Simulation summary

r2SCAN predicts that ZrO2:Ti (Pca2₁, Ti on 6.25% of cation sites) (coherent with the (001) plane of the polar phase at -1% biaxial strain, in its own most stable orientation, one SQS supercell (Zr30Ti2O64)) (remark: not checked against measurements) has a smallest of the three pseudocubic lattice parameters of 5.002 Å, a second-longest pseudocubic lattice parameter of 5.110 Å and a longest edge of the pseudocubic cell of 5.235 Å.
B3LYP-D4/C-PCM with no outer waters predicts that [MoOF3(OH)2]2− in water (doublet state, octahedral geometry) has a highest harmonic frequency of 3772 1/cm.
HSE06 on r2SCAN geometries gives an O atom (bonded to 2 In and 1 Ga; 2.84 Å from the defect) at interstitial H (charge -1; as H on metal; nearest metals In at 1.8 Å, In at 2.1 Å, Ga at 2.9 Å, In at 3.6 Å and In at 3.7 Å) in amorphous In-Ga-Zn-O (In:Ga:Zn = 10:1:1) (remark: such values missed their lab check; a learned potential made the glass; usually not the lowest form at this charge) a C_Q(¹⁷O) of 5.45 MHz.
r2SCAN+rVV10 predicts that the reaction O-Hf(NEt2)3* → O-Hf(NEt2)(NEtCHMe)* + HNEt2 (hydrogen transfer between ligands; following O-H* + Hf(NEt2)4 → O-Hf(NEt2)3* + HNEt2; the grafted Hf is bonded to one O and one OH of the surface) on α-cristobalite SiO2(101) with 4.9 Q3 silanols (single Si-OH) per nm² (lateral cell area of 1.63 nm²) has an E_ZPE(TS) − E_ZPE(initial state) of -0.14 eV.
ωB97X-D3(BJ) gives gaseous Ni(CO)2(NCMe)⁻ (doublet, anion of: (acetonitrile)dicarbonylnickel) a center–ligand internuclear distance R(Ni–C) of 1.751 Å, a d(Ni–N) of 1.876 Å, a bond angle ∠(C–Ni–C) of 117 deg and an angle subtended at Ni by C and N of 122 deg.
rev-vdW-DF2 predicts that the band of the O-H stretch of OH bonded to Ga (one mode per cell) at the reacting site after the step H2O(g) → OH* + H* (at an adatom and the nearest rest atom (bare Ga and bare Ga)) on clean GaN(0001)-2×2 with Ga adatoms (A_cell = 1.0 nm²) (remark: not checked against measurements; the product may have lower forms) has an IR band intensity per simulation cell (electric field along the surface normal) of 0.3 km/mol.
HSE06 gives copper incorporated on the titanium sublattice (Cu_Ti) in anatase TiO2 (charge -1, spin 1, about D2d symmetry, nucleus: O with 2 Ti at 1.88 to 1.94 Å and 1 Cu at 1.96 Å, 1.96 Å from the atom with the most spin, mean of 4 alike) a principal component of A(¹⁷O) with the smallest absolute value of -24.6 MHz, a ¹⁷O HFC principal value Aii (second largest in magnitude) of -25.1 MHz, a largest-magnitude principal value of the ¹⁷O hyperfine tensor of -55.0 MHz and a core-polarization contribution to the ¹⁷O isotropic hyperfine coupling constant of 8.06 MHz.
rev-vdW-DF2//r2SCAN+rVV10 gives the reaction MoO2Cl2 → MoO2Cl* + Cl* at a full inhibitor layer of CF3COOH (bound by CF3COOH → C2OF3* + O* + ½ H2; 3.9 per nm²), less one molecule per cell, on bare molybdenum(110) (slab cell with a surface area of 1.54 nm²) (remark: not checked against measurements) an energy change of reaction from isolated reactants to adsorbed products of -1.34 eV.
harmonic transition-state theory on optB88-vdW//rev-vdW-DF2 gives the dissociation of adsorbed PF3 into adsorbed PF2 and adsorbed F on the Ru/Si-terminated (110) surface of CsCl-type RuSi (remark: the same calculation in rev-vdW-DF2 missed its lab check on barriers) a log10 of the forward rate constant in s⁻¹ at 200 °C of 1.5, a log10 of the forward rate constant in s⁻¹ at 300 °C of 3.5, a log10 of the forward rate constant in s⁻¹ at 400 °C of 4.9, a log10 of the backward rate constant in site⁻¹ s⁻¹ at 300 °C and unit coverages of 2.6 and a log10 of the reaction probability per incident gas molecule at 300 °C of -0.6.
LAK on r2SCAN geometries gives a Zn atom (bonded to 4 O at 1.85 to 2.08 Å) in amorphous InGaZnO4 (cooled at 3 K/ps) (defect-free, quenched sample 5) (remark: such values missed their lab check; a learned potential made the glass) a ⁶⁷Zn quadrupolar coupling constant C_Q of -27.6 MHz.
rev-vdW-DF2 predicts that dissociation of adsorbed SiH2OC(CH3)(CHC(CH3)(O)) into adsorbed SiHOC(CH3)(CHC(CH3)(O)) and an adsorbed H atom on the (211) surface of Rh (remark: this method missed its lab check) has a forward barrier Ea,fwd, referenced to the adsorbed reactant of 0.01 eV.
ωB97M-V//ωB97X-D3(BJ) gives the gas-phase dissociation nPrSH⁻ (in loosely held pieces) → CH3CH2CH2S⁻ + H (parent molecule: 1-propanethiol) (remark: not checked against measurements; the ion is at best metastable) an energy change on dissociation at 0 K of 1.09 eV.